Cs2PdH2 (Pnnm), neutral H vacancy, 30-atom cell by BLYP => total magnetic moment per cell 1 μ_B, highest spin moment of any atom 0.467 μ_B
ordered Sr₀.₇₅Ca₀.₂₅S (P4/mmm), Se dopant on a S site (next to 6 Sr), 1 in 16 by DD-r²SCANH => computed largest spacing between adjacent energy levels near the Fermi level 4.250 eV, computed ε(lowest unoccupied) − ε(highest occupied) 4.250 eV
ordered AgInSe₁.₂₅S₀.₇₅ (P1) by DFT-HSE06 => average distance between Se and its 4 nearest neighbours 2.640 Å
AgS₂Y (P2/m), (100) facet, 6.5 Å film by DFT (LDA) (remark: doubtful: it includes the strain energy of another functional's geometry) => surface energy 0.48 J m-2